Simulation summary

rev-vdW-DF2 predicts that a neutral Ge vacancy ($\mathrm{V_{Ge}}$) (site 2 of 4) in RhPd$_{3}$Ge$_{4}$ (Pm) (32 atoms per supercell) has a density of states within about 0.4 eV of the Fermi energy of 0.356 states/eV per atom.